Simulation summary

Calculations on the silicon–antimony neutral-atom pair in isolation (lowest electronic state found, relative to the separate atoms) with scalar-relativistic CCSD(T) (remark: not checked against measurements) yield an interaction energy (0.7 Å apart) of 485.2 eV, an interaction energy (0.8 Å apart) of 294.6 eV, an interaction energy (0.9 Å apart) of 182.3 eV, an interaction energy (1 Å apart) of 116.6 eV, an interaction energy (1.1 Å apart) of 76.76 eV and an interaction energy (1.2 Å apart) of 51.43 eV. With scalar-relativistic ωB97M-V, we obtain for the selenium–thallium neutral-atom pair in isolation (lowest electronic state found, relative to the separate atoms) (remark: not checked against measurements) an interaction energy (0.8 Å apart) of 613.1 eV, an interaction energy (0.9 Å apart) of 376.7 eV and an interaction energy (1 Å apart) of 233.5 eV. With scalar-relativistic MP2, we obtain for the argon–hafnium neutral-atom pair in isolation (lowest electronic state found, relative to the separate atoms) (remark: not checked against measurements; lacks spin-orbit coupling, which matters here) an interaction energy (2.8 Å apart) of 0.326 eV, an interaction energy (3 Å apart) of 0.220 eV, an interaction energy (3.25 Å apart) of 0.110 eV and an interaction energy (3.5 Å apart) of 0.043 eV. Calculations on an isolated pair of neutral S and Nb atoms (lowest electronic state found, relative to the separate atoms) with scalar-relativistic LDA (remark: not checked against measurements) yield an interaction energy (0.2 Å apart) of 11798.1 eV, an interaction energy (0.25 Å apart) of 7215.9 eV, an interaction energy (0.3 Å apart) of 4722.2 eV, an interaction energy (0.35 Å apart) of 3277.9 eV, an interaction energy (0.4 Å apart) of 2350.0 eV and an interaction energy (0.45 Å apart) of 1676.8 eV. Calculations on an isolated pair of neutral Na and Te atoms (lowest electronic state found, relative to the separate atoms) with scalar-relativistic MP2 (remark: not checked against measurements) yield an interaction energy (1.3 Å apart) of 27.94 eV, an interaction energy (1.4 Å apart) of 19.22 eV, an interaction energy (1.5 Å apart) of 13.32 eV, an interaction energy (1.6 Å apart) of 9.163 eV, an interaction energy (1.8 Å apart) of 3.907 eV and an interaction energy (2 Å apart) of 1.056 eV. With scalar-relativistic r2SCAN, we obtain for an isolated pair of neutral Fe and Mo atoms (lowest electronic state found, relative to the separate atoms) (remark: not checked against measurements) an interaction energy (0.6 Å apart) of 978.8 eV, an interaction energy (0.7 Å apart) of 528.5 eV, an interaction energy (0.8 Å apart) of 291.3 eV, an interaction energy (0.9 Å apart) of 166.2 eV, an interaction energy (1 Å apart) of 96.91 eV and an interaction energy (1.1 Å apart) of 56.31 eV. With scalar-relativistic LDA, we obtain for an isolated pair of neutral He and In atoms (lowest electronic state found, relative to the separate atoms) (remark: not checked against measurements) an interaction energy (0.07 Å apart) of 11399.9 eV, an interaction energy (0.1 Å apart) of 6610.1 eV, an interaction energy (0.125 Å apart) of 4560.9 eV, an interaction energy (0.15 Å apart) of 3317.2 eV, an interaction energy (0.2 Å apart) of 1968.5 eV and an interaction energy (0.25 Å apart) of 1278.0 eV. With scalar-relativistic MP2, we obtain for the sulfur–cesium neutral-atom pair in isolation (lowest electronic state found, relative to the separate atoms) (remark: not checked against measurements) an interaction energy (0.4 Å apart) of 2880.0 eV, an interaction energy (0.45 Å apart) of 2097.2 eV, an interaction energy (0.5 Å apart) of 1576.9 eV, an interaction energy (0.6 Å apart) of 935.9 eV, an interaction energy (0.7 Å apart) of 567.3 eV and an interaction energy (0.8 Å apart) of 364.6 eV. Calculations on the helium–copper neutral-atom pair in isolation (lowest electronic state found, relative to the separate atoms) with scalar-relativistic r2SCAN (remark: not checked against measurements) yield an interaction energy (0.25 Å apart) of 774.2 eV, an interaction energy (0.3 Å apart) of 497.8 eV, an interaction energy (0.35 Å apart) of 333.4 eV, an interaction energy (0.4 Å apart) of 231.6 eV, an interaction energy (0.45 Å apart) of 166.3 eV and an interaction energy (0.5 Å apart) of 122.6 eV. With scalar-relativistic LDA, we obtain for an isolated pair of neutral Ga and Sb atoms (lowest electronic state found, relative to the separate atoms) (remark: not checked against measurements) an interaction energy (2.2 Å apart) of -1.925 eV and an interaction energy (2.4 Å apart) of -2.397 eV. With scalar-relativistic PBE0, we obtain for the selenium–mercury neutral-atom pair in isolation (lowest electronic state found, relative to the separate atoms) (remark: not checked against measurements) an interaction energy (0.35 Å apart) of 9323.5 eV, an interaction energy (0.4 Å apart) of 6430.3 eV, an interaction energy (0.45 Å apart) of 4541.0 eV, an interaction energy (0.5 Å apart) of 3234.5 eV, an interaction energy (0.6 Å apart) of 1715.3 eV and an interaction energy (0.7 Å apart) of 985.2 eV. Calculations on an isolated pair of neutral Ne and S atoms (lowest electronic state found, relative to the separate atoms) with scalar-relativistic ωB97M-V (remark: not checked against measurements) yield an interaction energy (0.1 Å apart) of 11833.6 eV, an interaction energy (0.125 Å apart) of 8309.7 eV, an interaction energy (0.15 Å apart) of 6135.3 eV, an interaction energy (0.2 Å apart) of 3633.1 eV, an interaction energy (0.25 Å apart) of 2290.2 eV and an interaction energy (0.3 Å apart) of 1518.4 eV. Calculations on an isolated pair of neutral Fe and Au atoms (lowest electronic state found, relative to the separate atoms) with scalar-relativistic PBE0 (remark: not checked against measurements) yield an interaction energy (1.4 Å apart) of 26.31 eV, an interaction energy (1.5 Å apart) of 16.47 eV, an interaction energy (1.6 Å apart) of 9.665 eV, an interaction energy (1.8 Å apart) of 2.350 eV, an interaction energy (2 Å apart) of -0.677 eV and an interaction energy (2.2 Å apart) of -1.789 eV. Calculations on the indium–tellurium neutral-atom pair in isolation (lowest electronic state found, relative to the separate atoms) with scalar-relativistic LDA (remark: not checked against measurements) yield an interaction energy (2.4 Å apart) of -3.278 eV. With scalar-relativistic ωB97M-V, we obtain for the iron–indium neutral-atom pair in isolation (lowest electronic state found, relative to the separate atoms) (remark: not checked against measurements) an interaction energy (2.2 Å apart) of -0.177 eV and an interaction energy (2.4 Å apart) of -0.752 eV. With scalar-relativistic r2SCAN, we obtain for the palladium–tantalum neutral-atom pair in isolation (lowest electronic state found, relative to the separate atoms) (remark: not checked against measurements) an interaction energy (0.9 Å apart) of 383.0 eV and an interaction energy (1 Å apart) of 229.5 eV.